Within DFT-r2SCAN, In2Ga2Hf5O16 (space group #12) is found to have a K_0 of 176 GPa.